First-principles data

At the HSE06 ΔSCF on r2SCAN+rVV10 geometries level, an O atom (in C5HF6O2; bonded to C; accepting an H bond from O) of reacted hexafluoroacetylacetone (enol) (split into C5HF6O2 (on Hf) and H (on O)) on monoclinic HfO2(001) after amination, with bridge-bonded NH2 at 3.8 nm⁻² and bridge-bonded OH at 3.8 nm⁻² (coverage 0.95 per nm²) (remark: its lab check passed, but had no case like this; the surface is metastable, as it has a lower form; other products may be lower) shows a BE(O 1s) relative to E_vac of the surface prior to adsorption (single-line experimental calibration) of 536.30 eV and a XPS chemical shift of O 1s from the substrate component of 1.61 eV.

According to PBEsol ΔSCF on r2SCAN+rVV10 geometries, a surface O atom (bonded to Si, and to Zn of the adsorbate; 0.2 Å below the adsorbate-free surface's top heavy atom) beside the adsorbed product of the step O-ZnMe* + O3 → O-Zn(OOOMe)* (earlier: ZnMe2 binds at O-H and loses Me as CH4) on α-cristobalite SiO2(101) with 4.9 single silanols per nm² (coverage 0.61 per nm²) (remark: its lab check passed, but had no case like this; the product may have lower forms) has a BE(O 1s) relative to E_vac of the surface prior to adsorption (single-line experimental calibration) of 536.48 eV and a XPS chemical shift of O 1s from the substrate component of -1.46 eV.

According to r2SCAN ΔSCF on r2SCAN+rVV10 geometries, a surface O atom (bonded to 5 Al; 2.2 Å below the adsorbate-free surface's top heavy atom; one of 2 alike) beside reacted SiCl2 (split into Si (on O) and 2 × Cl (on Al)) on clean α-Al2O3(0001) slab (coverage 0.73 per nm²) (remark: its lab check passed, but had no case like this; other products may be lower) has a BE(O 1s) relative to E_vac of the surface prior to adsorption (single-line experimental calibration) of 535.72 eV, a XPS chemical shift of O 1s from the substrate component of 0.38 eV, an initial-state component of the O 1s binding energy shift with respect to the substrate line of 0.42 eV and an O 1s final-state shift vs. the substrate line of -0.04 eV.